| compound | space group | case | theory | remark | overall ΔE per removed atom [eV] |
|---|---|---|---|---|---|
| bulk LaF3 | P-3c1 | etch reaction LaF3(s) + 2 H2(g) → LaH2F(g) + 2 HF(g) | RPBE//r²SCAN+rVV10 | only r2SCAN+rVV10 has a lab check's verdict | 7.24 |
| MgF2(110) | - | reaction Mg* + 2 F* + 2 Al(CH3)3(g) → Mg vacancy + Mg(CH3)2(g) + 2 AlF(CH3)2(g) at a top Mg atom (originally bonded to 5 F), 1.58 nm² cell | HSE06-D3(BJ)//r²SCAN+rVV10 | r2SCAN+rVV10 missed its lab check on which materials etch | 5.89 |
| ZrF4 bulk phase | C2/c | etch reaction ZrF4(s) + 2 HNMe2(g) → ZrF2(NMe2)2(g) + 2 HF(g) | ωB97M-V//r²SCAN+rVV10 | only r2SCAN+rVV10 has a lab check's verdict | 4.97 |
| bare CuO(111) | - | reaction Cu* + 2 Hacac(g) → Cu vacancy holding 2 H + Cu(acac)2(g) at a top Cu atom (originally bonded to 3 O), 1.39 nm² cell | HSE06-D3(BJ)//r²SCAN+rVV10 | r2SCAN+rVV10 missed its lab check on which materials etch; another spin state is close in energy; r2SCAN+rVV10 distorts this crystal's cell | -0.65 |
| fluorinated α-Al2O3(0001), with 15.3 F per nm² | - | reaction Al* + 3 F* + 2 Hacnac(g) → Al vacancy + AlF(acnac)2(g) + 2 HF(g) (acnac = 4-iminopent-2-en-2-olate) at a top Al atom (originally bonded to 3 O and 3 F), 1.37 nm² cell | ωB97M-V//r²SCAN+rVV10 | r2SCAN+rVV10 missed its lab check on which materials etch | 3.77 |
| NiCl2 bulk phase | R-3m | etch reaction NiCl2(s) + pyridine(g) → NiCl2(py)(g) (py = pyridine) | RPBE//r²SCAN+rVV10 | only r2SCAN+rVV10 has a lab check's verdict | 0.01 |
| amorphous HfF4 | - | reaction Hf* + 4 F* + 2 NH3(g) → Hf vacancy + HfF4(NH3)2(g) at a top Hf atom (originally bonded to 6 F), 1.39 nm² cell | RPBE//r²SCAN+rVV10 | not checked against measurements; one site of one small amorphous model | -0.53 |
| In2O3 bulk phase | Ia-3 | etch reaction 1/2 In2O3(s) + 3 HCl(g) + 2 NH3(g) → InCl3(NH3)2(g) + 1.5 H2O(g) | rev-vdW-DF2//r²SCAN+rVV10 | only r2SCAN+rVV10 has a lab check's verdict | -2.39 |